DFT results

tetragonal SrCo2PAs [I4mm, No. 107], (100) surface plane, slab thickness = 7.6 Å by r2SCAN (remark: doubtful) -> spin polarisation near the Fermi level -29.11 %
hexagonal TmPtP [P-6m2, No. 187] by PBEsol -> spin polarisation near the Fermi level -82.77 %, largest spin moment on one atom 1.408 μB
orthorhombic CoCuInBi [Pmc21, No. 26], (010) surface plane, slab thickness = 5.5 Å by vdW-DF2 (remark: doubtful) -> spin polarisation near the Fermi level -34.66 %
cubic InFeF3 [Pm-3m, No. 221], point defect Pb_In, substituted fraction x = 1/8 by r2SCAN+rVV10 -> spin polarisation near the Fermi level -97.87 %, net spin moment of the cell 31 μB, largest spin moment on one atom 3.513 μB
tetragonal CeRh2Ge2 [I4/mmm, No. 139], (100) surface plane, slab thickness = 4.1 Å by r2SCAN (remark: doubtful) -> spin polarisation near the Fermi level 43.09 %, largest spin moment on one atom 0.801 μB
Ba3ScFe2O9 [P-3m1], neutral Ba vacancy (site 2 of 2), 30-atom cell by r2SCAN (remark: doubtful) -> spin polarisation near the Fermi level -14.56 %
NaTiS2, film with its surfaces parallel to the (11-20) planes, ~10 Å thick, outermost Na replaced by Li by PBEsol (remark: doubtful) -> spin polarisation near the Fermi level -10.05 %
SrPdMnGe2 [I-4m2], neutral Mn-on-Pd antisite, 25-atom cell by vdW-DF-C09 (remark: doubtful: the run may have ended in a false, metastable or unconverged electronic or spin state) -> spin polarisation near the Fermi level -0.99 %, net spin moment of the cell 20.12 μB
tetragonal Ru2PtNiAl4 [P4mm, No. 99], point defect Mn_Ru (14-fold site), substituted fraction x = 1/8 by PBEsol -> spin polarisation near the Fermi level -9.06 %, largest spin moment on one atom 2.760 μB
Ta2CrS5Se [Cm], Bi substituting for Se, 1 in 4 by HSE06+D3(BJ) (remark: doubtful: the average over energy may be far from the value at the Fermi level itself, and can even change the other way) -> spin polarisation near the Fermi level -75.57 %
orthorhombic VSe5 [Cmcm, No. 63], two-dimensional crystal, 2 monolayers by LDA -> spin polarisation near the Fermi level 65.28 %, largest spin moment on one atom 1.006 μB
inverse Heusler Fe2CoAl, point defect Ge_Al, substituted fraction x = 1/8 by PBEsol (remark: doubtful: the average over energy may be far from the value at the Fermi level itself, and can even change the other way) -> spin polarisation near the Fermi level -3.60 %
B2 VRu [Pm-3m, No. 221], point defect Mn_V, x_Mn = 12.5% by TM -> spin polarisation near the Fermi level 31.02 %, net spin moment of the cell 7.244 μB, largest spin moment on one atom 3.568 μB
cubic Cs2NaTiF6 [Fm-3m, No. 225], point defect Ti_i⁰, calculated in a cell of 30 atoms by PBEsol -> spin polarisation near the Fermi level 63.64 %, largest spin moment on one atom 0.786 μB
orthorhombic Co2Ge [Pnma, No. 62], (100) surface plane, slab thickness = 4.9 Å by HSE06 (remark: doubtful) -> spin polarisation near the Fermi level 18.70 %
tetragonal Rb2VCl5Br [I4mm, No. 107] by r2SCAN -> spin polarisation near the Fermi level 99.29 %